DFT results

Task: estimate the HSE06+BSE result for CaIrO3-type MgGeO3.
Answer: refractive index at 589 nm with excitons 2.012
Experimentally, MgGeO3 (phase not stated) has a refractive index of 1.741 (at 589 nm, least principal value).

Q: What does G0W0+BSE give for zinc-blende GeC?
A: The refractive index at 589 nm with excitons is 2.900.

Q: What does HSE06+BSE give for ordered Mg0.5Zn0.5O in P3m1, no. 156 (3:3 superlattice)?
A: The refractive index at 589 nm with excitons is 1.976.

Q: What does G0W0+BSE give for ordered KBr0.5Cl0.5 in P4/nmm, no. 129 (2:2 superlattice)?
A: The refractive index at 589 nm with excitons is 1.619.

Task: estimate the G0W0+BSE result for cubic perovskite KNbO3.
Answer: refractive index at 589 nm with excitons 2.552
Experimentally, KNbO3 (Amm2) has a refractive index of 2.33 (at 633 nm).

Q: What does HSE06+BSE give for SrMgPH in P-6m2, no. 187?
A: The refractive index at 589 nm with excitons is 3.131.

Task: estimate the HSE06+BSE result for SrCaF4 in P4/nmm (2 + 2 superlattice).
Answer: refractive index at 589 nm with excitons 1.554